Calculated properties

## Se1 Te7 V9 (space group P1)
BEEF-vdW results
remark: doubtful: the cells may differ in a second way, such as a distortion that only some of them made, so their differences needn't come from the stated change
D(E) averaged from about 0.4 eV below to about 0.4 eV above EF: 0.702 states/eV per atom

## ordered Hf0.5Zr0.5Ag (space group P4mm), niobium-for-zirconium substitution (NbZr), doped with 10% niobium
AM05 results
D(E) averaged from about 0.4 eV below to about 0.4 eV above EF: 0.535 states/eV per atom

## Hf1 Mo4 Sc1 (space group F-43m), neutral hafnium-on-scandium antisite defect (HfSc), 24-atom supercell
DFT (PBEsol) results
D(E) averaged from about 0.4 eV below to about 0.4 eV above EF: 0.734 states/eV per atom

## Ni6Zn2Ge (space group P-62m), neutral Ni vacancy (13-fold site), 27-atom cell
DFT-LDA results
D(E) averaged from about 0.4 eV below to about 0.4 eV above EF: 0.892 states/eV per atom

## As2 Ba1 Ir1 Ni1 (space group I-4m2)
DFT (PBEsol) results
D(E) averaged from about 0.4 eV below to about 0.4 eV above EF: 0.801 states/eV per atom

## AlGaPAs (space group I-4m2)
WC results
D(E) averaged from about 0.4 eV below to about 0.4 eV above EF: 0.443 states/eV per atom

## Cr1 Mo1 N4 Nb2 (space group C2/m), neutral nitrogen self-interstitial (N_i), 32-atom supercell
r2SCAN meta-GGA results
D(E) averaged from about 0.4 eV below to about 0.4 eV above EF: 0.194 states/eV per atom
total spin moment per cell: 0.078 μ_B
maximum site-projected spin moment: 2.326 μ_B

## Ti4TaN4 (space group I4/m), Hf substituting for Ti, 1 in 16
r2SCAN meta-GGA results
D(E) averaged from about 0.4 eV below to about 0.4 eV above EF: 0.392 states/eV per atom

## Ru1 Sn2 (space group I4/mcm), palladium-for-ruthenium substitution (PdRu), 1 of 8 replaced
mBEEF results
D(E) averaged from about 0.4 eV below to about 0.4 eV above EF: 0.548 states/eV per atom

## Ca1 Pt2 (space group P63/mmc), neutral platinum vacancy defect (VPt) (site 1 of 2), 36-atom supercell
HSE06 hybrid DFT results
D(E) averaged from about 0.4 eV below to about 0.4 eV above EF: 0.356 states/eV per atom

## Ca5 Hg3 (space group Fmmm), gallium-for-mercury substitution (GaHg) (9-fold site), 1 of 12 replaced
r2SCAN meta-GGA results
D(E) averaged from about 0.4 eV below to about 0.4 eV above EF: 0.823 states/eV per atom

## V2MoB4 (space group Immm)
DFT-LDA results
D(E) averaged from about 0.4 eV below to about 0.4 eV above EF: 0.414 states/eV per atom

## C6 Hf5 Sc1 (space group C2/m)
DFT (PBEsol) results
D(E) averaged from about 0.4 eV below to about 0.4 eV above EF: 0.223 states/eV per atom

## In2 Mg1 Pd1 Pt2 Zr3 (space group Cm), neutral zirconium self-interstitial (Zr_i), 27-atom supercell
r2SCAN+SOC results
D(E) averaged from about 0.4 eV below to about 0.4 eV above EF: 0.487 states/eV per atom

## Co7 P4 (space group P-6m2)
DFT (PBEsol) results
D(E) averaged from about 0.4 eV below to about 0.4 eV above EF: 1.008 states/eV per atom
spin polarization around the Fermi energy: -25.09 %
maximum site-projected spin moment: 0.843 μ_B

## Cu1 Ge2 La2 Pd1 (space group P-6m2), silicon-for-germanium substitution (SiGe) (next to 3 Pd), doped with 12.5% silicon
r2SCAN meta-GGA results
remark: doubtful
D(E) averaged from about 0.4 eV below to about 0.4 eV above EF: 0.517 states/eV per atom

## Ag4 Sc1 Y1 (space group P4/mmm), hafnium-for-yttrium substitution (HfY), 1 of 4 replaced
HSE06 hybrid DFT results
D(E) averaged from about 0.4 eV below to about 0.4 eV above EF: 0.321 states/eV per atom

## D019 Ti3Sn, sodium-for-tin substitution (NaSn), 1 of 6 replaced
vdW-DF-C09 results
D(E) averaged from about 0.4 eV below to about 0.4 eV above EF: 1.214 states/eV per atom

## copper germanium sulfide (space group Imm2), iodine-for-sulfur substitution (IS) (next to 2 Cu and 2 Ge), 1 of 15 replaced
DFT-LDA results
D(E) averaged from about 0.4 eV below to about 0.4 eV above EF: 0.133 states/eV per atom

## L12 TaRh3 (space group Pm-3m), magnesium-for-tantalum substitution (MgTa), 1 of 8 replaced
HSE06 hybrid DFT results
D(E) averaged from about 0.4 eV below to about 0.4 eV above EF: 0.394 states/eV per atom

## Ba1 Mo1 O3 (space group R-3m), cerium-for-barium substitution (CeBa), 1 of 7 replaced
OFR2 results
D(E) averaged from about 0.4 eV below to about 0.4 eV above EF: 0.748 states/eV per atom

## Nb4AlC3 MAX phase, oxygen-for-carbon substitution (OC) (site 1 of 2), doped with 4.17% oxygen
DFT (PBEsol) results
D(E) averaged from about 0.4 eV below to about 0.4 eV above EF: 0.341 states/eV per atom

## As1 Ni1 Zn1 (space group F-43m), neutral arsenic-on-nickel antisite defect (AsNi), 24-atom supercell
BLYP results
D(E) averaged from about 0.4 eV below to about 0.4 eV above EF: 0.359 states/eV per atom

## ZrNiSi (space group Pnma), neutral Si vacancy, 24-atom cell
r2SCAN+SOC results
D(E) averaged from about 0.4 eV below to about 0.4 eV above EF: 0.549 states/eV per atom

## La4 Mg3 Y1 (space group P4/mmm)
AM05 results
D(E) averaged from about 0.4 eV below to about 0.4 eV above EF: 1.205 states/eV per atom

## In3 Pd4 (space group R-3), zinc-for-indium substitution (ZnIn), 1 of 12 replaced
HSE06 hybrid DFT results
D(E) averaged from about 0.4 eV below to about 0.4 eV above EF: 0.303 states/eV per atom

## güggenite (MgCu2O3), carbon-for-oxygen substitution (CO) (5-fold site), doped with 16.7% carbon
r2SCAN meta-GGA results
D(E) averaged from about 0.4 eV below to about 0.4 eV above EF: 0.329 states/eV per atom

## LaPd2Al2 (space group P4/nmm), neutral La-on-Al antisite (4-fold site), 30-atom cell
HSEsol results
D(E) averaged from about 0.4 eV below to about 0.4 eV above EF: 0.559 states/eV per atom

## Ta1 Zn3 (space group P63/mmc)
HISS results
D(E) averaged from about 0.4 eV below to about 0.4 eV above EF: 0.248 states/eV per atom

## Cd1 Pd6 Pt2 Zn3 (space group I4mm)
HSEsol results
D(E) averaged from about 0.4 eV below to about 0.4 eV above EF: 0.374 states/eV per atom

## C3 Ge3 Si4 (space group Cm), neutral germanium vacancy defect (VGe) (next to 4 Si), 30-atom supercell
DFT-LDA results
D(E) averaged from about 0.4 eV below to about 0.4 eV above EF: 0.170 states/eV per atom

## HfCr2Al5 (space group C2/m)
r2SCAN meta-GGA results
D(E) averaged from about 0.4 eV below to about 0.4 eV above EF: 0.585 states/eV per atom